Simulation summary

## fivefold site on the (100) surface of ScF3, reaction Sc(py)* + 3 F* → Sc vacancy + ScF3(py)(g) (py = pyridine) at a top Sc atom (originally bonded to 5 F), 1.62 nm² surface cell
r2SCAN+rVV10 results
remark: not checked against measurements; the vacancy's form may be peculiar to r2SCAN+rVV10
desorption energy of the etch product: 5.64 eV

## low-density a-InGaZnO4 (ρ = 5.24 g/cm³), Zn atom (neighbours O at 1.97, 1.98 and 1.99 Å; nearest metal Ga at 2.89 Å; 1.79 Å from the defect) at an O vacancy holding one H (charge 0; as H on metal; the missing O was bonded to 1 Ga and 2 Zn; nearest metals Ga at 1.7 Å, Zn at 1.8 Å, Zn at 1.8 Å, In at 3.1 Å and Zn at 3.5 Å)
DFT-r2SCAN results
remark: not checked against measurements; a learned potential made the glass; it may ionize in a larger cell; the isotropic part lacks core polarization; this form is never the stable one in HSE06
isotropic ⁶⁷Zn hyperfine coupling: 288 MHz
principal ⁶⁷Zn hyperfine value (smallest in size): 279 MHz
principal ⁶⁷Zn hyperfine value (middle in size): 281 MHz
principal ⁶⁷Zn hyperfine value (largest in size): 304 MHz

## wurtzite Ga0.75Sc0.25N with 16.7% B on the cation sublattice, relaxed lattice parameters and positions (zero stress), one Ga28Sc12B8N48 SQS, no configurational averaging
DFT-r2SCAN results
remark: not checked against measurements
electromechanical coupling kt²: 5.4 %

## alpha-Al2O3 (R-3c), Be on Al's site, in its lowest form at each charge
DFT-r2SCAN results
remark: the supercell may bias an open shell's anisotropy; not checked against measurements
lowest principal value of the elastic dipole (positive if it expands the crystal) (charge +1, Fermi level at the valence band top): -4.1 eV
middle principal value of the elastic dipole (positive if it expands the crystal) (charge +1, Fermi level at the valence band top): -3.2 eV
highest principal value of the elastic dipole (positive if it expands the crystal) (charge +1, Fermi level at the valence band top): 11.9 eV

## (101) symmetric tilt grain boundary about the [010] axis in θ-CuAl2, with Cl replacing Al, solute coverage of 1.08 nm⁻²
DFT-r2SCAN results
remark: not checked against measurements; a lower structure of the clean boundary exists
segregation energy from the same sort of site in bulk CuAl2 (negative if bound) (most stable site): -1.12 eV

## O2 adsorbed on Ru(0001) with a precoverage of 2.0 CH2CHCHCH2 nm⁻², surface cell area 1.02 nm²
optB88-vdW//rev-vdW-DF2 results
remark: the same calculation in rev-vdW-DF2 missed its lab check on clean surfaces; an adsorbed state may be short-lived
adsorption energy (negative if bound): -2.35 eV

## a-SiO2 slab with 4.1 surface OH per nm², reaction W(CO)6 → W(CO)5* + CO, surface cell area 1.45 nm², p = 10 Pa
transition-state theory on optB88-vdW//r2SCAN+rVV10 results
remark: r2SCAN+rVV10 missed its lab check on sticking probabilities; one patch of a glass that a learned potential made; the slab has a lower form
Arrhenius activation energy of the reaction from the adsorbed state (250 °C): 1.28 eV
log10 of the rate constant of the reaction from the adsorbed state in s⁻¹ (250 °C): 1.0
log10 of the reverse rate constant in s⁻¹ (250 °C): 8.9
log10 of the reaction probability per collision (250 °C): -8.5

## gaseous C2HF3, name: trifluoroethylene
r2SCAN-D4//ωB97X-D3(BJ) results
remark: not checked against measurements; the ion is at best metastable
anion vertical detachment energy: 1.12 eV

## W segregated at the Σ5 (310)[001] symmetric tilt grain boundary in bcc Mo, 1 solute atom per 0.78 nm²
DFT-PBEsol results
remark: only its sign in r2SCAN was checked against measurements
Rice-Wang change in the work of separation per solute atom (negative if embrittling) (solute at its most stable site on either fracture surface): -0.02 eV

## (111) face of TiN with a full O adlayer, one-third H-capped, occupying the positions of the missing next N layer, C atom (bonded to 3 H and In; one of 3 alike) of intact adsorbed InMe3, surface coverage 1.08 nm⁻²
r2SCAN ΔSCF on r2SCAN+rVV10 geometries results
remark: not checked against measurements; an idealized termination
initial-state part of the C 1s shift (relative to C bonded to 3 H and In in gaseous InMe3, after adding the adsorbate-free surface's work function): -0.51 eV

## cyclopentadienyl on NiSi(111) with mixed Ni–Si termination, surface cell area 1.54 nm²
r2SCAN+rVV10//rev-vdW-DF2 results
remark: not checked against measurements; a forced packing, past saturation
mean formation energy per adsorbate (4.5 per nm², against CH4(g) and H2(g)): 6.01 eV
mean formation energy per adsorbate (5.2 per nm², against CH4(g) and H2(g)): 6.40 eV

## disordered RuO2 adlayer on Ru(0001) with surface OH coverage of 3.8 per nm² (model of native RuOx on Ru), MoCl5 adsorbed on a full inhibitor layer of (dimethylamino)trimethylsilane (bound by SiMe3(NMe2) + H* → SiC3H9* + C2H7N; 2.5 per nm²), 1.57 nm² supercell
rev-vdW-DF2//r2SCAN+rVV10 results
remark: not checked against measurements; its electronic state is in doubt; one patch of a glass that a learned potential made
molecular adsorption energy (negative if bound): -0.60 eV

## gas-phase reaction BiPh3 + NH3 → BiPh2(NH2) + C6H6
CCSD(T)//PBE0-D3(BJ) results
remark: not checked against measurements; the barrier from the reactants' complex may be much higher
activation enthalpy at 298 K (one step, from separated reactants): 167.5 kJ/mol

## CsCl-type NiAl(110) with 12.1 N/nm² at its interface with another CsCl-type NiAl(110), stack order bottom → top, close-packed rows ∥
r2SCAN + Landauer transport results
remark: this method missed its lab check on sharp joins of pure metals; an idealized interface; it has moments that may be an artifact; a lower structure may exist
specific resistance of one spin channel alone (spin up): 6.54 fΩ m²
specific resistance of one spin channel alone (spin down): 7.41 fΩ m²

## gas-phase ion-pair formation e⁻ + Ti(C5Me5)(OMe)3 → Ti(OMe)3⁺ + C5Me5⁻ + e⁻
B2GP-PLYP-D3(BJ)//ωB97X-D3(BJ) results
remark: not checked against measurements
thermochemical threshold energy at 0 K: 8.40 eV

## clean Cu(111) vs. methylated amorphous SiO2 as a proxy for SiOCH, with Si-CH3 and OH densities of 2.8 and 1.4 nm⁻², initial uptake of bis(cyclopentadienyl)cobalt after the inhibitor acetic acid (100 Pa; a layer with a one-molecule gap in each cell wherever it stays, which leaves SiOCH with none), precursor partial pressure 10 Pa
transition-state theory on r2SCAN+rVV10 (no better than guessing on published processes) results
remark: this method missed its lab check on sticking probabilities; first steps on ideal surfaces, not a film's selectivity; one patch of a glass that a learned potential made; the slab may have a lower form; this approach missed its lab check on selectivity; uptake on Cu(111) is rough
log10 of the uptake rate on Cu(111) over that on SiOCH (150 °C): -7.2
log10 of the uptake rate on Cu(111) over that on SiOCH (250 °C): -6.0
log10 of the uptake rate on Cu(111) over that on SiOCH (350 °C): -5.2

## the gas-phase reaction TiCp2Me2 + H2 → TiCpHMe2 + CpH
ωB97M(2)//PBE0-D3(BJ) results
remark: not checked against measurements
activation enthalpy at 298 K (one step, from separated reactants): 234.5 kJ/mol

## gaseous Ag(O2CH), name: (formato)silver
binary-encounter-Bethe (BEB) theory on Hartree-Fock orbitals with an ωB97M-V threshold results
remark: not checked against measurements; Hartree-Fock's electronic state may differ from DFT's
total electron-impact ionization cross section at 70 eV: 9.80 Å²
total electron-impact ionization cross section at 100 eV: 10.0 Å²
total electron-impact ionization cross section at 200 eV: 8.67 Å²
total electron-impact ionization cross section at 500 eV: 5.50 Å²
total electron-impact ionization cross section at 1000 eV: 3.44 Å²

## bulk Ge (Fd-3m) containing B_Ge defects at a site fraction of 0.781% (3.4×10²⁰ cm⁻³), neutral dopants on a regular lattice, r2SCAN cell of the dopant-free crystal, SOC off, L valley used for the CBM
LAK on r2SCAN geometries results
remark: the same calculation in HSE06 missed its lab check
rise of the absorption edge (undoped host with as many holes in rigid bands): 0.406 eV
optical effective mass (undoped host with as many holes in rigid bands): 0.279 m_e
unscreened plasma energy (undoped host with as many holes in rigid bands): 1.30 eV

## Si2Cl6 adsorbed on bare RuAl(110), coverage 1.00 per nm², intact
rev-vdW-DF2 results
remark: the same calculation in r2SCAN+rVV10 missed its lab check; at best metastable, as a reacted form is lower in r2SCAN+rVV10
adsorption energy (negative if bound): -1.30 eV

## polar orthorhombic Hf0.5Zr0.5O2 (space group Pca2_1) with 12.5% of the cations replaced by Ga and 12.5% by Ta, 0 GPa, one Hf12Zr12Ga4Ta4O64 quasirandom supercell, spatially uniform +P to −P switching, tetragonal pathway
r2SCAN+rVV10 results
remark: not checked against measurements; the tetragonal structure is distorted
switching barrier: 19.5 meV per formula unit
energy of the reversed state relative to the start, with the dopants left in place: -12.0 meV per formula unit
spontaneous polarization (half the charge switched along c): 35.3 μC/cm²

## bare monoclinic HfO2(-111), band of the antisymmetric C-H stretch of CH3 bonded to N (the higher in wavenumber of 2 such; one mode per cell) at the reacting site after the step SiMe3(NMe2) → SiMe3* + NMe2*, 1.3 nm² cell
r2SCAN+rVV10 results
remark: not checked against measurements; the product may have lower forms
infrared intensity (per cell, field normal to the surface): 4.3 km/mol

## Ni(111) with a single Ni adatom
RPBE results
distance to the nearest Ni atom (at the easiest hop's saddle): 2.27 Å
height above the clean surface's outermost atom (at the easiest hop's saddle): 1.79 Å
Bader charge (at the easiest hop's saddle): 0.07 e
magnitude of its Hirshfeld spin moment (at the easiest hop's saddle): 0.89 μB

## AlMe2(OiPr) adsorbed on bare Co(0001), molecular adsorption, coverage 0.68 nm⁻²
r2SCAN+rVV10 results
remark: at best metastable, as a reacted form is lower in r2SCAN+rVV10
deformation energy of the surface: 0.22 eV
deformation energy of the adsorbate: 0.87 eV
interaction energy of the deformed adsorbate and surface: -2.95 eV
nonlocal dispersion term of the adsorption energy: -0.70 eV

## interstitial N in a TaN(001)/a-SiO2/TaN(001) stack with an excess of 4.0 O per nm², 2.0 Å from the outermost atomic plane of the electrode at interface 1, 8.0×10¹³ cm⁻²
LAK results
remark: one site in one model; includes a wider rearrangement of the stack; another form of the defect shifts it differently; only its sign was checked against measurements
shift of the electron barrier (positive if the effective work function rises): 0.34 eV

## the aqueous conversion of [FeCl2(H2O)4] (octahedral, quintet) to [FeCl2(H2O)3] (trigonal bipyramidal, quintet), balanced by liquid water
ωB97M-V/SMD//B3LYP-D4 with 12 explicit outer waters and a learned potential's vibrations results
remark: not checked against measurements; unsure by about 10 kJ/mol
standard Gibbs energy change at 25 °C: 21.0 kJ/mol

## Σ3 (110) twist grain boundary in fcc Ir
DFT-r2SCAN results
shortest Ir-Ir distance: 2.56 Å

## gas-phase protolysis Cu(iPr-amd) + N2H4 → Cu(NH2NH) + HiPr-amd, HiPr-amd: N,N'-diisopropylacetamidine, iPr-amd: N,N'-diisopropylacetamidinate
PW6B95-D3(BJ)//ωB97X-D3(BJ) results
remark: the same calculation in ωB97M-V missed its lab check on transition metals' reaction enthalpies
reaction enthalpy at 298 K: 71.2 kJ/mol

## gaseous PH(NHMe)2, name: bis(methylamino)phosphine
PBE0-D3(BJ)//ωB97X-D3(BJ) results
remark: not checked against measurements
vertical ionization energy: 8.40 eV
adiabatic ionization energy: 7.49 eV

## amorphous oxide with a metal composition of In:Ga:Zn = 3:1:1, In atom (bonded to 6 O at 2.05 to 2.47 Å), defect-free quenched configuration #4
DFT-r2SCAN results
remark: such values missed their lab check, which had only other elements; a learned potential made the glass
quadrupole coupling C_Q of ¹¹⁵In: 202 MHz
field-gradient asymmetry η: 0.47

## clean Si0.75Ge0.25(001)-2×1, band of the scissor of SiH2 bonded to two Si (mixed with the scissor of SiH2 bonded to Si; one mode per cell) at the reacting site after the step Si2H6(g) → Si2H5* + H* (at the two atoms of one dimer (bare Si and bare Si)), cell area 2.4 nm²
rev-vdW-DF2 results
remark: the product may have lower forms
harmonic wavenumber: 881 cm-1

## Ti(OH)3-NH2 + HF reaction in water (Ti–N cleavage, cluster model of an oxidized Ti nitride surface), 3 additional explicit H₂O, etchant at 1 mol L⁻¹, path starting with binding of the new group at the metal center
ωB97M-V/C-PCM//B3LYP-D4 results
remark: this method missed its lab check; the metal has fewer neighbors than in many solids, so may react far more easily than its film; the metal may hold too few waters; ωB97M-V's barriers on metals are below measured ones
Gibbs energy barrier at 25 °C (largest rise from the reactants or any minimum reached first): 29.2 kJ/mol
log10 of the Eyring rate per bond in s⁻¹ (25 °C, 1 mol/L of etchant): 7.7